## FeO2 [P42/mnm]
r2SCAN+U results
net moment: 0.0 μB/atom

## Ta3Ru4 [R-3]
r²SCAN results
net moment: 0.0 μB/atom